{"compound": "tetragonal rutile SnO2", "system": "complex of Zn at the Sn position and N at the O position, lowest-energy configuration for each charge state", "method": "HSE06", "remark": "the supercell may bias an open shell's anisotropy; not checked against measurements", "ε(+2/0) − E_VBM at ΔV/V = -1.5% (hydrostatic) [eV]": 2.202, "ε(+2/0) − E_VBM at ΔV/V = +1.5% (hydrostatic) [eV]": 2.255, "CTL (+2/0) referenced to the valence band edge, -2% in-plane biaxial strain on (001) [eV]": 2.111, "CTL (+2/0) referenced to the valence band edge, +2% in-plane biaxial strain on (001) [eV]": 2.366, "defect level E(+2/0) − E_v in the most stable orientation, uniaxially stressed along [100] to -1% strain [eV]": 2.204, "defect level E(+2/0) − E_v in the most stable orientation, uniaxially stressed along [100] to +1% strain [eV]": 2.231}
{"compound": "diamond (C)", "system": "complex of a substitutional B impurity and a substitutional B impurity, charge -1, spin 1/2, about D3d symmetry, nucleus: C with 4 C at 1.53 to 1.54 Å, 3.81 Å from the atom with the most spin, mean of 6 alike", "method": "DD-PBE0 on HSE06 geometries", "A_iso(¹³C) [MHz]": 3.98, "¹³C anisotropic hyperfine parameter b (A∥ = a + 2b) [MHz]": 0.98, "net unpaired spin inside the atomic Voronoi polyhedron [electrons]": 0.006}
{"compound": "Pt at the coincidence-type interphase boundary between (111)-oriented Cu and (0001)-oriented, Ta-terminated trigonal Ta2N", "system": "substitutional solute on the Cu sublattice at 1.0 Å from the interfacial plane, 0.72 nm² per solute, 13:9 supercell matching, rotation 13.9°, in-plane strain in Ta2N of -1.2% and -1.2%", "method": "r2SCAN", "remark": "not checked against measurements; an idealized interface, with no sites tried inside the Ta2N", "energy change on moving the solute from a substitutional site in bulk Cu to the segregation site [eV]": -0.33}
{"compound": "reaction chd* → cyclo[CH2CHCHCHCHCH]* + H* on Mo(110) precovered with 2.3 (Cp) per nm²", "system": "1.75 nm² cell, chd: 1,3-cyclohexadiene", "method": "RPBE//rev-vdW-DF2", "remark": "any barrier to entering the layer is left out", "transition-state energy referenced to the vapor-phase reactant [eV]": 0.33}
{"compound": "surface reaction SiCl4_ad → SiCl3_ad + Cl_ad on Si-terminated MoSi2(112) (tetragonal phase) in the presence of 14.5 coadsorbed F per nm²", "system": "surface cell area 1.24 nm²", "method": "RPBE//rev-vdW-DF2", "remark": "the surface itself rearranges; the layer has a lower arrangement that the search missed; the saddle has no imaginary mode on a rigid slab; may include a further rebuilding of the surface; the saddle is mainly another motion than the bond's breaking; the reactant is unbound in this method, so this means little", "reaction barrier measured from the adsorbed reactant [eV]": 3.96}
{"compound": "β-Si3N4(0001) with 6.0 NH2 and 6.0 NH per nm²", "system": "reaction N-H* + NiCp2 → N-Ni(C5H5)* + CpH (first ligand exchange), 1.50 nm² cell", "method": "r2SCAN+rVV10", "remark": "not checked against measurements; a second program differs on some of this step's energies", "E(separated products) − E(separated reactants) [eV]": 1.00, "reaction energy excluding product desorption (separated reactants to adsorbed products) [eV]": 0.62, "ΔE_des of the gaseous product [eV]": 0.38}
{"compound": "α-cristobalite SiO2(101) slab with 4.9 single Si–OH groups per square nanometer of surface", "system": "reaction O-H* + GeCl4 + H2O → O-GeCl3* + HCl + H2O (first ligand exchange), 1.63 nm² supercell", "method": "rev-vdW-DF2//r2SCAN+rVV10", "remark": "not checked against measurements", "coadsorption energy of the two molecules before reaction (negative when bound) [eV]": -1.15, "net energy change from isolated reactants to isolated products [eV]": 0.15, "overall reaction energy at the most favourable site found (isolated reactants → isolated products) [eV]": 0.05, "energy change on going from infinitely separated reactants to surface-bound products, before any desorb [eV]": -0.54, "E_des, both gas-phase products [eV]": 0.69}
{"compound": "pristine (0001) facet of Ru", "system": "ordered monolayer of the carboxylic acid C7HF5O2 (R-COOH → RCOO* + ½ H2, R = pentafluorophenyl)", "method": "BEEF-vdW on rev-vdW-DF2 geometries", "remark": "not checked against measurements; a small difference, which magnifies errors", "ΔE_rxn per additional molecule for a coverage change from 2.65 to 3.17 nm⁻² (exothermic if negative) [eV]": -2.1, "ΔE_rxn per additional molecule for a coverage change from 3.17 to 3.97 nm⁻² (exothermic if negative) [eV]": -1.9}
{"compound": "ferroelectric orthorhombic HfO2", "system": "complex of Ti at the Hf position and Mg at the Hf position, charge -1, spin 1/2, about C1 symmetry, nucleus: Mg with 7 O at 2.08 to 2.46 Å, part of the defect, 2.08 Å from the atom with the most spin", "method": "r2SCAN on HSE06 geometries", "remark": "this charge is never the stable one; the electron may be partly the host's own", "magnesium-25 quadrupole coupling constant eQV_zz/h [MHz]": 9.54, "net unpaired spin inside the atomic Voronoi polyhedron [electrons]": -0.005}
{"compound": "a shorted capacitor of polar (Pca21) Hf0.5Zr0.5O2 (001) between Ti-ended TiN(111) electrodes", "system": "8 cation planes thick, ordered alloy, rock-salt TiN strained to fit the film, abrupt single-domain model, polarization counted from cubic fluorite, with Sc in place of all the outermost cations and 1/2 O removed for each outermost cation at its top interface, polarized away from the top interface", "method": "LDA on r2SCAN+rVV10 geometries", "remark": "the same calculation in HSE06 missed its lab check; the film became distorted at an interface", "electron Schottky barrier height with polarization pointing away from the interface [eV]": 1.72, "Schottky barrier for electrons Φ_Bn (P toward the contact) [eV]": 0.26, "Φ_p (P pointing away from the interface) [eV]": 2.25, "hole injection barrier at the electrode to which the polarization points [eV]": 3.71}
{"compound": "AlSb", "space_group": "F-43m", "system": "recoiling Al atom, bonded to 4 Sb, 144-atom cell at 0 K, kicked along [-1 0.15 0.55], 46° from pointing at a bonded neighbour, on a line that passes 1.2 Å from the Sb atom 5.0 Å ahead, one trajectory after a recoil of 20.6 eV", "method": "PBEsol on r2SCAN geometries", "remark": "not checked against measurements", "stored defect energy after relaxation [eV]": 3.81}
{"compound": "(111)-oriented CdF2 surface", "system": "ligand transfer F* + SiHCl(CH3)2 → Cl* + SiHF(CH3)2, which hands Cl to a top Cd atom (originally bonded to 7 F), 1.50 nm² surface cell", "method": "rev-vdW-DF2//r2SCAN+rVV10", "remark": "not checked against measurements", "binding energy of the reactant on the surface before reaction (negative if bound) [eV]": -0.41, "energy of reaction between the separated reactants and the separated products [eV]": -1.09, "E(adsorbed products) − E(separated reactants) [eV]": -1.40, "energy change on desorption of the gaseous product [eV]": 0.31}
{"compound": "the reaction cyclo[CH2CHCHCHCHCH]* → C6H6* + H* on Ir(100)", "method": "optB88-vdW//rev-vdW-DF2", "remark": "the same calculation in rev-vdW-DF2 missed its lab check", "reaction barrier measured from the adsorbed reactant [eV]": 0.67}
{"compound": "reaction Rh(EtCp)(cod)* → Rh(cyclo[CH2CH2CHCHCH2CHCHCH])(EtCp)* + H* on Rh(111) precovered with 7.6 O per nm²", "system": "1.57 nm² cell, cod: 1,5-cyclooctadiene", "method": "harmonic transition-state theory on rev-vdW-DF2", "remark": "this method missed its lab check on clean surfaces' barriers; the layer has a lower arrangement that the search missed; the layer rearranges into a higher form than its reference, and a lower one may exist; the search may have missed a lower arrangement of the layer; any barrier to entering the layer is left out; may be too fast, as any rise to the separated fragments isn't counted", "log10 of the reactive sticking coefficient at 300 °C, neglecting site blocking by the layer": -0.5}
{"compound": "H-terminated Si0.5Ge0.5(100)-(2×1) with one H per dimer atom", "system": "etch step (*Ge)(*Si)(*SiH)Ge(OH) + H2O(g) + H2O(g) → (*Ge)(*SiH)Ge(OH)2 + *SiH + H2O(g) (H2O breaking the Ge-Si back bond, with a second H2O as the proton's relay), reacting Ge (pre-reaction bonds Ge–O 1.81, Ge–Si 2.40/2.48, Ge–Ge 2.45 Å), 2.40 Å bond broken, 1.22 nm² slab cell", "method": "transition-state theory on HSE06-D3(BJ)//r2SCAN+rVV10 with a ωB97M-V cluster correction", "remark": "r2SCAN+rVV10 missed its lab check on barriers; one random arrangement of the alloy", "decadic logarithm of the barrier-crossing rate constant in s⁻¹ from the adsorbed state at 25 °C": -24.9, "decadic logarithm of the barrier-crossing rate constant in s⁻¹ from the adsorbed state at 250 °C": -9.4, "decadic logarithm of the barrier-crossing rate constant in s⁻¹ from the adsorbed state at 600 °C": -1.2}
{"compound": "aqueous oxidation of the Si-H bond of SiH(CH3)2-H (a cluster model of hydrogen-rich SiC or SiCO) by H2O2", "system": "3 additional explicit water molecules, 1 M etchant, single-step oxidation", "method": "PBE0-D3(BJ)/SMD//B3LYP-D4", "remark": "this method missed its lab check", "ΔG of the reactant complex vs. separated reactants (25 °C) [kJ/mol]": 26.6, "Gibbs free energy of the transition state (Si–O and H–O formation, Si–H and O–O cleavage) relative to the separated reactants at 25 °C [kJ/mol]": 139.7, "Gibbs free energy of the product complex relative to the separated reactants at 25 °C [kJ/mol]": -410.8}
{"compound": "Gd-doped m-Hf0.75Zr0.25O2 (P21/c), 12.5 cat% Gd, with 3.12% compensating O vacancies", "system": "relaxed lattice parameters and positions (zero stress), one Hf21Zr7Gd4O62 SQS, no configurational averaging", "method": "HSE06", "remark": "not checked against measurements; 4f levels left out", "calculated band gap (counting any defect levels) [eV]": 5.24}
{"compound": "ZrO2:N,F in the polar Pca21 orthorhombic phase, 3.12% N and 3.12% F anion-site substitution", "system": "Zr32O60N2F2 cell at zero stress, coherent polarization reversal along the Pbcm pathway, O ions moving across the cation planes", "method": "r2SCAN+rVV10", "mean anion displacement between the two polarization states, relative to the cations [Å]": 0.706, "effective charge per anion over the polarization reversal path [e]": -1.96}
{"compound": "vacancy-compensated Sc-doped Pca2₁ Hf0.5Zr0.5O2, Sc on 12.5% of cation sites and vacancies on 3.12% of O sites", "system": "-2% biaxial strain relative to the polar phase's (001) plane, lowest-energy orientation for this phase, one Hf14Zr14Sc4O62 SQS cell", "method": "HSE06 on r2SCAN+rVV10 geometries", "remark": "not checked against measurements", "calculated band gap (counting any defect levels) [eV]": 5.23}
{"compound": "splitting of SiI2OCH(CH3)2* into CH3CH(CH3)O* + SiI2* on the mixed silicon/titanium-terminated Ti5Si3(0001) surface", "method": "harmonic transition-state theory on r2SCAN+rVV10//rev-vdW-DF2", "remark": "the same calculation in rev-vdW-DF2 missed its lab check on barriers; run without spin, with rev-vdW-DF2's change with spin added; the program warned about an electronic state; the saddle has no imaginary mode on a rigid slab", "log10 k_f(200 °C) in s⁻¹": 0.3, "log10 k_f(300 °C) in s⁻¹": 2.6, "log10 k_f(400 °C) in s⁻¹": 4.1, "log10 of the site-normalized backward rate constant in s⁻¹ at unit coverages, 300 °C": -7.9}
{"compound": "a Si vacancy near the interface of HfO2/SiO2 on Si0.75Ge0.25(001) strained to Si", "system": "1.6 Å into the Si0.75Ge0.25 from interface 4, the lower (001) face of Si0.75Ge0.25 against SiO2, at a site bonded to 4 Si", "method": "HSE06", "remark": "one site in one model; one charge is only metastable; includes a wider rearrangement of the stack; this method missed its lab check", "thermodynamic charge transition level ε(-1/-2) referenced to the Si0.75Ge0.25 valence band maximum [eV]": 0.93, "E_CBM(Si0.75Ge0.25) − ε(-1/-2) [eV]": -0.02, "(-1/-2) charge transition level above the VBM of amorphous HfO2 [eV]": 4.43, "CTL (-1/-2) depth below the a-HfO2 CBM [eV]": 1.13, "(-1/-2) charge transition level above the VBM of amorphous SiO2 [eV]": 5.00, "CTL (-1/-2) depth below the a-SiO2 CBM [eV]": 2.48}
{"compound": "ordered Hf0.5Zr0.5O2", "space_group": "P21", "system": "Rh at the Hf position, alloy with ordered site occupancies", "method": "r2SCAN", "rhodium Bader net charge at a total defect charge of -3 [e]": 0.62, "rhodium Bader net charge at a total defect charge of -5 [e]": -0.12}
{"compound": "N(CH3)2 on the Al-terminated (110) surface of Al3Ti precovered with 11.4 C/nm²", "system": "surface cell area 1.4 nm²", "method": "r2SCAN+rVV10//rev-vdW-DF2", "remark": "the same calculation in rev-vdW-DF2 missed its lab check on clean surfaces; the surface itself rearranges; an adsorbed state may be short-lived; may include a further rebuilding of the surface", "ΔE_f (vs. CH4(g), NH3(g), H2(g)) [eV]": -0.36, "shift in adsorption energy vs. the clean surface (positive if weaker) [eV]": -1.31}
{"compound": "adsorbed Ru(CO)4 on the aluminum-terminated (100) surface of RuAl already bearing 7.4 CO per square nanometer", "system": "surface cell area 1.07 nm²", "method": "r2SCAN+rVV10//rev-vdW-DF2", "remark": "the same calculation in rev-vdW-DF2 missed its lab check on clean surfaces; an adsorbed state may be short-lived", "adsorption energy ΔE_ads (exothermic negative) [eV]": -2.73}